Computed values

Within r²SCAN+rVV10, HfTiSbSe6 (space group No. 11) is found to have a magnetic moment per atom of 0.00 μB per atom.